Computed values

Sc$_{5}$GaN$_{6}$ (010) surface (C2/m, #12), film thickness 4.7 Å by HSEsol -> calculated minimum direct band gap 0.415 eV
YSb$_{7}$ (Cm, #8), middle pair by PET-MAD-S 1.6 (machine-learned potential) -> pair association energy (negative favors association) -0.235 eV
Ba$_{2}$Ru$_{3}$O$_{10}$ (P$\bar{1}$, #2), point defect H$_\text{i}^{0}$, periodic cell with 30 atoms by r2SCAN meta-GGA -> greatest distance moved by any host atom 0.227 angstrom
lead(II) carbonate (PbCO$_{3}$) (R32, #155) by RS-DDH -> calculated VBM–CBM gap 5.31 eV [measured: PbCO3 (Pnma): band gap 4.4 eV]
silver tetracyanoborate (AgBC$_{4}$N$_{4}$) (P$\bar{4}$3m, #215), point defect Zn$_\text{Ag}$, Zn doping level: 25% by r²SCAN+rVV10 -> calculated widest band gap in the vicinity of the Fermi level 4.049 eV, calculated energy gap between occupied and unoccupied states 0.000 eV
LuHCl, point defect V$_\text{H}^{0}$ in a sheet, 24-atom host supercell, chemical potentials taken from the elemental phases by optB88-vdW (remark: doubtful: it includes the strain energy of another functional's geometry) -> energy of formation 0.84 eV
La$_{3}$InO$_{6}$ (Cmc2$_{1}$, #36), point defect P$_\text{O}$ (site 4 of 4), 1 of 24 replaced by DD-r²SCANH -> calculated widest band gap in the vicinity of the Fermi level 2.705 eV, calculated energy gap between occupied and unoccupied states 2.705 eV, M$_{tot}$ per cell 1 Bohr magnetons, highest spin magnetic moment among all atomic sites 0.529 Bohr magnetons
CsCu$_{3}$O$_{2}$ (P$\bar{3}$m1, #164), point defect Pt$_\text{Cu}$, Pt doping level: 16.7% by DFT (PBEsol) -> calculated widest band gap in the vicinity of the Fermi level 0.840 eV, calculated energy gap between occupied and unoccupied states 0.000 eV